Compound	System	Theory	Remark	Result
clean (100) surface of silicon with p(2×2) ordering of buckled dimers	surface Si atom (bonded to 3 Si, and to C of the adsorbate; 0.4 Å below the adsorbate-free surface's top heavy atom) beside intact adsorbed acetic acid, coverage 0.85 per nm²	r²SCAN+rVV10	-	shortest bond length Si-Si 2.33 Å; longest bond length Si-Si 2.34 Å; bond length Si-C (to the adsorbate) 2.03 Å
pristine (001) facet of C54-type TiSi2	surface Si atom (bonded to 2 Si and 3 Ti, and to F of the adsorbate; level with the adsorbate-free surface's top heavy atom; one of 2 alike) beside reacted octafluorocyclobutane (split into F (on Ti), C4F5 (on Ti) and 2 × F (on Si and Ti)), coverage 0.64 per nm²	r²SCAN+rVV10	the thin slab distorts; the surface is metastable, as it has a lower form; other products may be lower	shortest bond length Si-Si 2.54 Å; longest bond length Si-Si 2.58 Å; shortest bond length Si-Ti 2.61 Å; longest bond length Si-Ti 2.83 Å; bond length Si-F (to the adsorbate) 1.79 Å